Calculated properties

In6NP2As3 (space group P3m1) by GFN1-xTB (tight binding) → V/N 25.4 Å^3/atom
InScFr2I6 (space group No. 225) by GGA-PBEsol → V/N 45.1 Å^3/atom